Simulation summary

Calculations on an H atom (of a hydroxyl; nearest O at 0.972 and 2.10 Å; its O has Zn at 1.95 Å (which has 4 O), Zn at 2.17 Å (4 O), In at 2.27 Å (6 O)) at interstitial H (charge -1; as a hydroxyl; nearest metals Zn at 2.3 Å, In at 2.4 Å, Zn at 2.4 Å, Zn at 2.5 Å and Zn at 2.8 Å) in amorphous InGaZnO4 with HSE06 on r2SCAN geometries (remark: such values missed their lab check, which had only other elements; a learned potential made the glass; it may ionize in a larger cell; metals trap two of the electrons, and in HSE06 such forms are almost never as stable as charge +1; includes a lasting rearrangement of the glass) yield a quadrupole coupling C_Q of ²H of 0.280 MHz and a field-gradient asymmetry η of 0.03.